Calculated properties

- amorphous-phase Ta30Al45C25, liquid-quenched: LDA on PBEsol geometries (remark: some light atoms bonded to each other; a learned potential made the glass) density of states at the Fermi energy N(EF) 0.39 states/(eV atom)
- titanium nitride (TiN) (Fm-3m, #225), isolated 1.48 nm thick (100) slab, 7 monolayers: RPBE on rescaled r2SCAN geometries DOS at EF 0.467 states/(eV atom)
- iridium (Ir) (Fm-3m, #225), random substitution of iridium by copper, concentration of 2.9 per 100 host sites: r2SCAN on PBEsol geometries DOS at EF 0.86 states/(eV atom)
- copper (Cu) (Fm-3m, #225), N atoms randomly occupying interstitial sites, concentration of 12.0 per 100 host sites: r2SCAN on PBEsol geometries DOS at EF 0.31 states/(eV atom)